DFT results

According to rev-vdW-DF2, the reaction SiHF* → SiF* + H* on Si-terminated NbSi2(10-12) (remark: this method missed its lab check; the surface itself rearranges) has an intrinsic activation energy of the surface step, from the adsorbed reactant of 0.11 eV.
At the RPBE//rev-vdW-DF2 level, cyclo[CCCHCH(O)CHCH]* → CCHCH(O)CHCHC* on Ru(10-15) shows an intrinsic activation energy of the surface step, from the adsorbed reactant of 0.86 eV.
According to r²SCAN+rVV10//rev-vdW-DF2, the reaction Ti(CH3CH(CH3)O)2(NH)* → Ti(CH3CH(CH3)OH)(CH3CH(CH3)O)N* on N/Ti-terminated TiN(100) (remark: the same calculation in rev-vdW-DF2 missed its lab check) has an intrinsic activation energy of the surface step, from the adsorbed reactant of 2.00 eV.
At the r²SCAN+rVV10//rev-vdW-DF2 level, the reaction Mo(CH3C(CH2)(CH3)N)((CH3)3CN)Cl2* → Mo((CH3)3CN)Cl2* + CH3C(CH2)(CH3)N* on Mo(110) (remark: the same calculation in rev-vdW-DF2 missed its lab check; the barrier may be far too high, as the path may not begin at the reactant's lowest pose; further bonds break past the saddle) shows an intrinsic activation energy of the surface step, from the adsorbed reactant of 0.79 eV.
At the r²SCAN+rVV10//rev-vdW-DF2 level, hydrogen loss from adsorbed CH2NH (CH2NH* → CHNH* + H*) on the Si/Ti-terminated C54-TiSi2(131) slab with bulk axes a < b < c (remark: the same calculation in rev-vdW-DF2 missed its lab check) shows an intrinsic activation energy of the surface step, from the adsorbed reactant of 0.68 eV and a transition-state energy relative to the gas-phase reactant of -1.77 eV.
At the optB88-vdW//rev-vdW-DF2 level, dissociation of adsorbed NH2 into NH* and H* on Si-terminated t-WSi2(112) (tetragonal) (remark: the same calculation in rev-vdW-DF2 missed its lab check; the surface itself rearranges) shows an intrinsic activation energy of the surface step, from the adsorbed reactant of 1.76 eV.
According to rev-vdW-DF2, the reaction cyclo[CCHCHCHCHCHCHCH]* → CHCHCHCHCCHCHCH* on Al-terminated θ-CuAl2(001) (remark: this method missed its lab check; the surface itself rearranges) has an intrinsic activation energy of the surface step, from the adsorbed reactant of 1.28 eV.
According to RPBE//rev-vdW-DF2, the reaction CHC* → CH* + C* on Si-terminated TiSi(210) (axes b < c < a) (remark: the surface itself rearranges) has an intrinsic activation energy of the surface step, from the adsorbed reactant of 1.21 eV.
At the RPBE//rev-vdW-DF2 level, the dissociation step *CH2NCH2 → *CH2N + *CH2 on the (100) facet of HfN terminated by both Hf and N (remark: the program warned about an electronic state) shows an intrinsic activation energy of the surface step, from the adsorbed reactant of 1.12 eV.
According to RPBE//rev-vdW-DF2, CH2CC(a) → CHCC(a) + H(a) on NiSi(111)-Ni/Si has an intrinsic activation energy of the surface step, from the adsorbed reactant of 0.94 eV.
According to r²SCAN+rVV10//rev-vdW-DF2, the reaction AlCl* → Al* + Cl* on W(110) (remark: the same calculation in rev-vdW-DF2 missed its lab check; DFT didn't follow the whole path) has an intrinsic activation energy of the surface step, from the adsorbed reactant of 0.50 eV and a transition-state energy relative to the gas-phase reactant of -2.89 eV.
At the rev-vdW-DF2 level, the cyclo[CH2CH2CHCHCH](ad) → HCp(ad) + H(ad) step on the mixed Co/Si termination of CoSi2(110) (remark: this method missed its lab check; the barrier may be too low, as DFT didn't follow the whole path) shows an intrinsic activation energy of the surface step, from the adsorbed reactant of 0.66 eV.
According to RPBE//rev-vdW-DF2, *HN(CH3)2 → *CH3NHCH2 + *H over Rh(111) has an intrinsic activation energy of the surface step, from the adsorbed reactant of 0.87 eV and a transition-state energy relative to the gas-phase reactant of 0.45 eV.
At the RPBE//rev-vdW-DF2 level, the reaction Mo(HF)NF3* → MoNF3* + HF* on Mo/N-terminated β-Mo2N(001) shows an intrinsic activation energy of the surface step, from the adsorbed reactant of 0.08 eV.
At the rev-vdW-DF2 level, the reaction Al(CH3)2Cl* → Al(CH3)2* + Cl* on Al/Ir-terminated IrAl(110) (remark: this method missed its lab check) shows an intrinsic activation energy of the surface step, from the adsorbed reactant of 0.51 eV and a transition-state energy relative to the gas-phase reactant of -1.41 eV.
At the optB88-vdW//rev-vdW-DF2 level, the reaction Ta(N(CH3)2)5(NH)* → Ta(N(CH3)2)5* + NH* on N-terminated ε-TaN(10-11) (remark: the same calculation in rev-vdW-DF2 missed its lab check) shows an intrinsic activation energy of the surface step, from the adsorbed reactant of 0.35 eV.
At the RPBE//rev-vdW-DF2 level, scission of CH2NH* into CH2N* and H* on the (011) face of PtSi terminated by Si (axes b < a < c) shows an intrinsic activation energy of the surface step, from the adsorbed reactant of 1.42 eV and a transition-state energy relative to the gas-phase reactant of -0.05 eV.
According to optB88-vdW//rev-vdW-DF2, the reaction Si(CH3)(N(C(CH3)(NCH3))(CH3))* → SiN(C(CH3)(NCH3))(CH3)* + CH3* on Cu(111) (remark: the same calculation in rev-vdW-DF2 missed its lab check) has an intrinsic activation energy of the surface step, from the adsorbed reactant of 1.41 eV.
According to RPBE//rev-vdW-DF2, the dissociation of adsorbed SiHCl3 into adsorbed SiCl3 and H on Co/Si-terminated CoSi(100) with 7.7 preadsorbed O atoms per nm² (1.17 nm² of surface per periodic cell) (remark: the surface itself rearranges; the layer rearranges into a lower form than its reference; an adsorbed state may be short-lived; it may split as it lands; the layer has a lower arrangement that the search missed; counts from the reactant's rearranged layer; the barrier may be too low, as DFT didn't follow the whole path; the reactant is unbound in this method, so this means little) has an intrinsic activation energy of the surface step, from the adsorbed reactant of 0.73 eV.
At the RPBE//rev-vdW-DF2 level, the reaction Mo(N(CH3)2)2* → Mo(CH3NCH2)(N(CH3)2)* + H* on Si-terminated tetragonal MoSi2(112) (remark: the barrier may be too low, as DFT didn't follow the whole path) shows an intrinsic activation energy of the surface step, from the adsorbed reactant of 0.79 eV.
At the optB88-vdW//rev-vdW-DF2 level, the reaction SiClCH3* → SiCH3* + Cl* on Ni-terminated δ-Ni2Si(100) (axes b < a < c) (remark: the same calculation in rev-vdW-DF2 missed its lab check) shows an intrinsic activation energy of the surface step, from the adsorbed reactant of 0.06 eV.
According to RPBE//rev-vdW-DF2, the reaction TaH(Cp)* → Ta(Cp)* + H* on Si-terminated TaSi2(10-12) has an intrinsic activation energy of the surface step, from the adsorbed reactant of 0.55 eV.
At the rev-vdW-DF2 level, the reaction Al(CH3)2Cl2* → Al(CH3)Cl2* + CH3* on Al/Ni-terminated NiAl(110) (remark: this method missed its lab check; an earlier saddle may be higher; only an estimate, as no saddle converged) shows an intrinsic activation energy of the surface step, from the adsorbed reactant of 0.91 eV.
At the rev-vdW-DF2 level, CH3NH2(ads) → CH2NH2(ads) + H(ads) on Al-terminated RuAl(100) (remark: this method missed its lab check; the program warned about an electronic state) shows an intrinsic activation energy of the surface step, from the adsorbed reactant of 1.47 eV.